Computed values

cesium silver iodide CsAg2I3 (space group Immm) | r²SCAN | conduction-band effective mass 0.27 m_0
Ag2BGaS2Se2 (space group C2) | PET-OMAD-S (machine-learned potential) | E_form -0.3 eV atom⁻¹
PRb3Te4 (space group I-43m) | r²SCAN | mean atomic volume 42 Å3/atom
Ge7Si (space group R3m) | PET-OMat-S (machine-learned potential) | E_form 0.0 eV atom⁻¹